Calculated properties

Within r2SCAN, Sr13Si14O (space group C2/m) is found to have a resistivity–mean free path product along the worst axis of 109 ×10⁻¹⁶ Ω m².

Within r2SCAN, Sr2RhAu3In4 (space group P-4m2) is found to have an average volume of strontium atoms by Bader partitioning of 20.1 Å³, an average volume of rhodium atoms by Bader partitioning of 24.4 Å³, an average volume of gold atoms by Bader partitioning of 29.5 Å³ and an average volume of indium atoms by Bader partitioning of 22.3 Å³.

Within r2SCAN, Sc3PtSi3 (space group Pnma) is found to have a Sc 3d PDOS per atom integrated over occupied states of 1.9, a DOS-weighted average of E − E_F over occupied Sc 3d states of -2.09 eV, a Pt 5d PDOS per atom integrated over occupied states of 9.0, a DOS-weighted average of E − E_F over occupied Pt 5d states of -4.44 eV, a Si 3p PDOS per atom integrated over occupied states of 3.1 and a DOS-weighted average of E − E_F over occupied Si 3p states of -3.57 eV.

La2Mg4NiPt (space group Amm2) was studied in r2SCAN, where its mean Bader charge on lanthanum atoms equals 1.13 e, its mean Bader charge on magnesium atoms equals 0.98 e, its mean Bader charge on nickel atoms equals -2.92 e and its mean Bader charge on platinum atoms equals -3.26 e.

NaCa2Al4(CO3)4(OH)8Cl (space group P4/nmm) was studied in r2SCAN+rVV10, where its Al 3p PDOS per atom integrated over occupied states equals 0.7, its VBM-referenced center of mass of the occupied Al 3p partial DOS equals -4.61 eV, its H 1s PDOS per atom integrated over occupied states equals 0.3, its VBM-referenced center of mass of the occupied H 1s partial DOS equals -5.38 eV, its C 2p PDOS per atom integrated over occupied states equals 1.4 and its VBM-referenced center of mass of the occupied C 2p partial DOS equals -5.89 eV.

Fe2P2O7 (space group P21/c) was studied in r2SCAN+U, where its ratio of bulk modulus to shear modulus equals 1.95, its v_l equals 6.70 km/s, its v_t equals 3.70 km/s, its average sound velocity equals 4.12 km/s, its Debye characteristic temperature equals 550 K and its minimum phonon thermal conductivity equals 1.6 W/(m·K).

K3ScBr6 (space group P21/c) was studied in r2SCAN+rVV10, where its volume per atom equals 32.9 A^3/atom.

Within r2SCAN, CaRu2B2 (space group C2/c) is found to have an interband ε_2 at 0.5 eV of 64, an interband ε_2 at 0.75 eV of 34, an interband ε_2 at 1 eV of 23, an interband ε_2 at 1.25 eV of 19, an interband ε_2 at 1.5 eV of 18 and an interband ε_2 at 2 eV of 15.

ScTa2B6 (space group P6/mmm) was studied in r2SCAN, where its electric field gradient (EFG) V_zz at scandium nuclei equals 0.92 ×10²¹ V/m², its Sc quadrupolar asymmetry parameter η_Q equals 0.00, its absolute value of eQV_zz/h at the scandium nucleus equals 4.91 MHz, its highest nuclear quadrupole resonance frequency of scandium equals 1.05 MHz, its electric field gradient (EFG) V_zz at tantalum nuclei equals 12.1 ×10²¹ V/m² and its Ta quadrupolar asymmetry parameter η_Q equals 0.00.

GaVSe3 (space group P21/m) was studied in r2SCAN+rVV10 shifted to the HSE06 gap, where its calculated absorption onset relative to the band gap equals 0.05 eV, its E_onset (direct absorption, α = 10/μm) equals 1.74 eV, its optical absorption coefficient for vertical transitions at a wavelength of 589 nm equals 29 per μm and its limiting efficiency of a 0.5-micrometre-thick solar cell based on the direct absorption spectrum equals 31.3 %.

FeNiRh2 (space group P4/mmm) was studied in r2SCAN, where its interband ε_2 at 0.5 eV equals 58, its interband ε_2 at 0.75 eV equals 43, its interband ε_2 at 1 eV equals 46, its interband ε_2 at 1.25 eV equals 43, its interband ε_2 at 1.5 eV equals 42 and its interband ε_2 at 2 eV equals 35.

MnCo2Zn (space group P4/mmm) was studied in r2SCAN, where its log-log slope of magnetic moment versus volume equals 1.87 and its K equals 147 GPa.

Tl2HgCl2 (space group Cmcm) was studied in r2SCAN+rVV10, where its conduction-band density-of-states effective mass equals 0.40 m_0, its N_c at room temperature equals 6.3e+18 cm⁻³, its CB1–CB2 separation equals 0.22 eV, its effective mass of holes equals 0.39 m_0, its DOS effective mass m*_DOS (holes) equals 0.44 m_0 and its N_V (300 K) equals 7.3e+18 cm⁻³.

Within r2SCAN+rVV10, CH6O8P2Pu (space group P21/c) is found to have an average volume of plutonium atoms by Bader partitioning of 15.4 Å³, an average volume of hydrogen atoms by Bader partitioning of 3.1 Å³, an average volume of carbon atoms by Bader partitioning of 12.5 Å³, an average volume of phosphorus atoms by Bader partitioning of 3.3 Å³ and an average volume of oxygen atoms by Bader partitioning of 15.1 Å³.

TiPt9Ga2 (space group P4/mmm) was studied in r2SCAN, where its resistivity–mean free path product along the worst axis equals 15.2 ×10⁻¹⁶ Ω m².

Within r2SCAN+rVV10, CsSbO3 (space group R-3) is found to have a CBM effective mass of 0.45 m_0.